Calculated properties

## amorphous GeO2, one H2 molecule, at one cell's lowest site, centred 2.72 Å from the nearest atom of the undisturbed glass, closest contact H to O 2.52 Å
rev-vdW-DF2 on r2SCAN+rVV10 geometries results
remark: not checked against measurements; a learned potential made the glass
solution energy (from the free gas, negative if bound): -0.13 eV

## trigonal Nb2N (space group P-31m, #162), Cl interstitial defect (Cl_i), lowest-energy site, Cl kicks out N and occupies its site, Cl coordinated by 6 Nb and 1 N, host N displaced off-lattice, Cl referenced to gas-phase Cl2
r2SCAN meta-GGA results
remark: not checked against measurements; the lowest interstitial has a host atom off its site, which may take a high barrier to reach; in the undisturbed crystal it would dissolve less, bind to vacancies more strongly and perhaps move faster
solution energy (without zero-point energy): 3.67 eV
solution energy (with zero-point energy): 3.72 eV

## hexagonal Ta5N6 (space group P63/mcm, #193), W interstitial defect (W_i)
PBEsol on r2SCAN geometries results
remark: not checked against measurements
solution energy (against bulk W): 3.23 eV

## cubic PtAl2 (space group Fm-3m, #225), Sc atom occupying an Al lattice site (Sc_Al), chemical-potential range limited by precipitation of the pure elements or by vacancies forming spontaneously, without other compounds as competing phases
PBEsol on r2SCAN geometries results
remark: not checked against measurements
solution energy (Pt-rich, Sc from bulk Sc): -1.33 eV
solution energy (Al-rich, Sc from bulk Sc): -0.03 eV

## tetragonal NbAl3 (space group I4/mmm, #139), Zr atom occupying a Nb lattice site (Zr_Nb)
PBEsol on r2SCAN geometries results
remark: not checked against measurements
solution energy (against bulk Zr and bulk Nb): -0.04 eV

## additional iridium atom in the amorphous Y2O3 matrix, q = +3, EF = Eg/2 above the VBM, average of the lowest-energy sites of all cells
HSE06 on r2SCAN geometries results
remark: not checked against measurements; a learned potential made the glass; the glass settled further in some cells
solution energy (against a free Ir atom): -4.27 eV

## an extra Rh atom in amorphous ZrSiO4, charge -1, Fermi level at mid-gap, mean over cells' lowest sites
r2SCAN meta-GGA results
remark: not checked against measurements; a learned potential made the glass
solution energy (against bulk Rh): 3.50 eV
solution energy (against a free Rh atom): -1.90 eV

## trigonal V2N (space group P-31m, #162), Ir atom occupying a N lattice site (Ir_N), lowest-energy inequivalent site
r2SCAN meta-GGA results
remark: not checked against measurements
solution energy (against bulk Ir and N2): 6.31 eV

## cubic Nb (space group Im-3m, #229), F interstitial defect (F_i), preferred site, F with 6 Nb nearest neighbors, HF as F source and H2 as by-product
r2SCAN meta-GGA results
remark: not checked against measurements
solution energy (without zero-point energy): 0.48 eV
solution energy (with zero-point energy): 0.42 eV

## hexagonal NbSi2 (space group P6222, #180), Hf atom occupying a Nb lattice site (Hf_Nb)
r2SCAN meta-GGA results
remark: not checked against measurements
solution energy (against bulk Hf and bulk Nb): 0.21 eV

## cubic RhAl (space group Pm-3m, #221), In atom occupying an Al lattice site (In_Al)
PBEsol on r2SCAN geometries results
remark: not checked against measurements
solution energy (against bulk In and bulk Al): 1.89 eV

## an extra Co atom in amorphous Na2Si2O5, charge +2, Fermi level at mid-gap, mean over cells' lowest sites
PBEsol on r2SCAN geometries results
remark: not checked against measurements; a learned potential made the glass
solution energy (against bulk Co): 2.21 eV
solution energy (against a free Co atom): -3.61 eV

## an extra In atom in amorphous WO3, charge +3, Fermi level at mid-gap, mean over cells' lowest sites
PBEsol on r2SCAN geometries results
remark: not checked against measurements; a learned potential made the glass; the glass settled further in some cells
solution energy (against bulk In): -4.23 eV
solution energy (against a free In atom): -6.96 eV

## trigonal W2C (space group P-31m, #162), Cd atom occupying a W lattice site (Cd_W)
optB86b-vdW on r2SCAN geometries results
remark: not checked against measurements
solution energy (against bulk Cd and bulk W): 2.64 eV

## additional tantalum atom in the amorphous Al2O3 matrix, q = +2, EF = Eg/2 above the VBM, average of the lowest-energy sites of all cells
HSE06 on r2SCAN geometries results
remark: not checked against measurements; a learned potential made the glass
solution energy (against a free Ta atom): -6.31 eV

## TiAlN2 (space group I41/amd), Ga on N's site, an ordered alloy
r2SCAN meta-GGA results
remark: not checked against measurements
solution energy (against bulk Ga and N2): 9.81 eV